DFT results

cubic perovskite CsCaF3 in Pm-3m by DFT-PBEsol → average volume per atom 18.1 A^3/atom
tetragonal Ba₂Mg₃MnCd₄ in P4/nmm, no. 129 by DFT-PBE → average volume per atom 28.9 A^3/atom